Computed values

formula, space group, case, theory, IP [eV]
PdSeO3, P21/m, (001) surface, r2SCAN+rVV10, 5.5